{"compound": "ruarsite (RuAsS)", "method": "PBEsol, with HSE06's band energies", "hole transport lifetime τtr [fs]": 48, "hole mobility along the highest-mobility axis (full matrix elements) [cm2/V·s]": 140, "thermopower magnitude at a hole density of 10¹⁸ cm⁻³ from the same model [μV K⁻¹]": 500, "density of states effective mass m*d of holes from HSE06 bands [m₀]": 1.74, "hole weighted mobility μw (mobility × DOS mass^(3/2)) [cm2/V·s]": 220}
{"compound": "zinc-blende gallium arsenide", "method": "PBEsol, with HSE06's band energies", "hole transport lifetime τtr [fs]": 110, "hole mobility along the highest-mobility axis (full matrix elements) [cm2/V·s]": 470, "thermopower magnitude at a hole density of 10¹⁸ cm⁻³ from the same model [μV K⁻¹]": 380, "density of states effective mass m*d of holes from HSE06 bands [m₀]": 0.61, "electron weighted mobility μw (mobility × DOS mass^(3/2)) [cm2/V·s]": 210, "hole weighted mobility μw (mobility × DOS mass^(3/2)) [cm2/V·s]": 230}
{"compound": "DyAlO3", "space_group": "Pnma", "method": "PBEsol, with HSE06's band energies", "hole transport lifetime τtr [fs]": 10, "hole mobility along the highest-mobility axis (full matrix elements) [cm2/V·s]": 10, "thermopower magnitude at a hole density of 10¹⁸ cm⁻³ from the same model [μV K⁻¹]": 620, "density of states effective mass m*d of holes from HSE06 bands [m₀]": 3.07, "electron weighted mobility μw (mobility × DOS mass^(3/2)) [cm2/V·s]": 33, "hole weighted mobility μw (mobility × DOS mass^(3/2)) [cm2/V·s]": 44}